| Crystal | System | Functional | Remark | Result |
|---|---|---|---|---|
| monoclinic Nb$_2$O$_5$ (001) on a cubic RuSi (110) substrate | - | r2SCAN+rVV10 with HSE06 band edges | - | valence band offset (Nb$_2$O$_5$ relative to RuSi) -3.34 eV; conduction band offset (Nb$_2$O$_5$ relative to RuSi) 0.07 eV |
| tetragonal ZnSnP$_2$ (100) on a cubic Ge (100) substrate, lattice match 2 | - | HSE06 | this method missed its lab check | valence band offset (ZnSnP$_2$ relative to Ge) -0.73 eV; conduction band offset (ZnSnP$_2$ relative to Ge) 0.27 eV |
| PbI$_2$ monolayer contacted by Sn (100) | - | r2SCAN+rVV10 | - | unrelaxed separation energy per unit area 0.247 J m-2; interfacial spacing 3.662 angstrom; work function Φ of the contact 4.173 eV; vacuum level change (sheet-covered minus bare surface) -0.093 eV |
| hexagonal NbSi$_2$ (0001)/hexagonal K$_3$As (0001) interface | - | r2SCAN+rVV10 | - | shortest interfacial contact distance 2.52 angstrom; interface dipole Δ 2.80 eV |
| Ti3Rh5 on Ge(111) | - | r2SCAN | - | γ$_{int}$ 0.57 J m-2 |
| I4/mcm TiSb2(110) on R-3c Ga2O3(01-12) | - | r2SCAN+rVV10 with HSE06 band edges | this method failed a lab check: a barrier's change between two metals on one substrate | φ$_{Bn}$ 0.53 eV; φ$_{Bp}$ 4.11 eV |
| Pt (111) on top of orthorhombic perovskite-structured YAlO$_3$ (001) | - | r2SCAN+rVV10 with HSE06 band edges | - | φ$_{Bn}$ 4.16 eV |
| hexagonal TaB$_2$ (10$\bar{1}$2)/cubic MnO (100) interface | - | r2SCAN+rVV10 | - | shortest interfacial contact distance 2.05 angstrom; interface dipole Δ 0.91 eV |
| Pm-3m ZrIr3(110) on I-42d CuAlS2(101) | - | r2SCAN+rVV10 with HSE06 band edges | this method failed a lab check: a barrier's change between two metals on one substrate | φ$_{Bn}$ 2.01 eV; φ$_{Bp}$ 1.13 eV |
| Li (110) on top of rhenium diboride-structured ReB$_2$ (11$\bar{2}$0) | - | r2SCAN+rVV10 | - | work of separation (WoS) 3.04 J m-2; work of adhesion (capped at twice the metal surface energy) 1.10 J m-2; contact angle 0 degrees; interfacial separation 1.67 angstrom |
| trigonal HfS$_2$ (0001)/cubic Li$_2$AgSb (110) interface | - | r2SCAN+rVV10 | - | work of interfacial separation 0.63 J m-2; shortest interfacial contact distance 2.44 angstrom; interface dipole Δ 1.07 eV |
| CaSi deposited on Si (001), with Mo segregated at the interface | - | r2SCAN with HSE06 band edges | this method failed its lab check | φ$_{Bn}$ 0.66 eV; φ$_{Bp}$ 0.46 eV |
| CrB-type NiB (010)/rhombohedral LaAlO$_3$ (11$\bar{2}$0) interface | - | r2SCAN+rVV10 | - | shortest interfacial contact distance 1.97 angstrom; interface dipole Δ 1.03 eV |
| monolayer PbI2 on Ta(110) | - | r2SCAN+rVV10 | the sheet didn't stay whole | unrelaxed separation energy per unit area 2.236 J m-2; interfacial spacing 2.333 angstrom; work function Φ of the contact 4.931 eV; vacuum level change (sheet-covered minus bare surface) -0.551 eV |
| B1 MgO (100)/body-centered cubic Nb (100) interface | - | r2SCAN+rVV10 | an idealized interface; this method failed its lab check | clamped-ion inverse interface capacitance -0.4 m²/F; clamped-ion equivalent oxide thickness change ΔEOT -0.1 angstrom |
| cubic YMg (111)/hexagonal C (0001) interface | - | r2SCAN+rVV10 | - | work of interfacial separation 1.03 J m-2; shortest interfacial contact distance 2.56 angstrom; contact potential difference Φ(YMg) − Φ(C) -1.53 eV |
| interstitial Cl at the Si$_{0.75}$Ge$_{0.25}$/Si(001) interface | 1.69×10¹⁴ per cm² | HSE06 | the alloy is an ordered stand-in | ΔE (interstitial in Si bulk minus main interface site) 0.07 eV; energy of the interstitial configuration at the interface, measured from the primary interface site 0.00 eV; interstitial energy in the Si$_{0.75}$Ge$_{0.25}$ interior with respect to the main interface site 0.00 eV |
| tetragonal Zr$_5$Te$_4$ (100)/cubic antiperovskite Ca$_3$PN (110) interface | - | r2SCAN+rVV10 | - | shortest interfacial contact distance 3.01 angstrom; interface dipole Δ 1.34 eV |
| In0.1875Ga0.8125P0.625Sb0.375/Ge on GaAs(110) | - | HSE06 + spin-orbit coupling | this method failed a lab check: barrier for electrons | conduction band offset (Ge relative to In$_{0.1875}$Ga$_{0.8125}$P$_{0.625}$Sb$_{0.375}$) -0.141 eV |
| CoAl deposited on ZnTe (001) | - | r2SCAN | - | γ$_{int}$ 1.15 J m-2 |
| TiPt3 on SiGe(110) | - | r2SCAN with HSE06 band edges | this method failed its lab check | φ$_{Bn}$ 0.67 eV; φ$_{Bp}$ 0.36 eV |
| SnSe$_2$ monolayer contacted by CoSi$_2$ (110) | - | r2SCAN+rVV10 with HSE06 band edges | the sheet didn't stay whole; this method failed a lab check: a barrier's change between two contacts, against spectra | φ$_{Bn}$ 0.316 eV; φ$_{Bp}$ 1.119 eV |
| RhBi deposited on SiGe (110) | - | r2SCAN | - | γ$_{int}$ -0.64 J m-2 |
| orthorhombic SiS$_2$ (100)/rhombohedral AgScO$_2$ (0001) interface | - | r2SCAN+rVV10 | - | work of interfacial separation 0.51 J m-2; shortest interfacial contact distance 2.36 angstrom; interface dipole Δ -0.31 eV |